With HISS, we obtain for B11 TiAg(101) in P4/nmm (5.4 Å thick film) a calculated energy band gap of 0.00 eV.
Calculations on MgZn2SSe2(100) in I-4m2 (6.0 Å thick film) with HSE yield a calculated energy band gap of 3.16 eV.